Calculated properties

Sc2Pt3Sn (P-3m1), Pb substituting for Sn, 1 in 6 by r²SCAN+SOC -> density of states within about 0.4 eV of the Fermi level 0.464 states/eV per atom
orthorhombic In₂NAs (Pmc2₁) by r2SCAN meta-GGA -> density of states within about 0.4 eV of the Fermi level 0.068 states/eV per atom
In3Al2As4Sb (Imm2) by r²SCAN+SOC -> hole mass (harmonic mean over directions) 0.107 m_e
Cs3AgF4 (Immm), (100) surface, 4.0 Å film by r2SCAN meta-GGA -> calculated smallest direct gap 2.638 eV
tetragonal Lu₂SbPO₈ (P-42m) by r2SCAN meta-GGA (remark: doubtful) -> hole mass (harmonic mean over directions) 2.885 m_e
orthorhombic strontium gold gallium antimonide Sr₂Au₃Ga₄Sb (C222), point defect In_Ga (site 1 of 3), 1 in every 12 substituted by DFT (PBEsol) -> density of states within about 0.4 eV of the Fermi level 0.382 states/eV per atom
monoclinic Ga₂Ag₂S₃Te (C2), point defect Br_S (site 1 of 2), 1 in every 12 substituted by r2SCAN meta-GGA -> substitution energy 1.40 eV
trigonal cesium strontium bismuth bromide CsSrBiBr₆ (P312) by HSE06 hybrid DFT -> lattice constant a 7.759 Å, lattice constant c 7.937 Å
orthorhombic scandium germanide Sc₃Ge₄ (Cmcm), neutral point defect Ge_Sc (8-fold site), 42-atom simulation cell by r²SCAN+rVV10 -> density of states within about 0.4 eV of the Fermi level 0.354 states/eV per atom
monoclinic PbSnCaSrTe₄ (P2/m) by PET-OMAD-S (machine-learned potential) -> volume 33.4 Å³ per atom
Ga4Al4NP7 (Cm), neutral P vacancy (site 3 of 7), 32-atom cell by r2SCAN meta-GGA (remark: doubtful: the moment doesn't fit the electron count, so bands are partly filled on this k-mesh) -> net spin moment of the cell 0.556 μB, largest spin moment on one atom 0.072 μB
monoclinic zirconium vanadium telluride Zr₂VTe₆ (C2/m), freestanding sheet, N = 2 layers by r²SCAN+D3(BJ) -> magnetic moment 0.18 μB per atom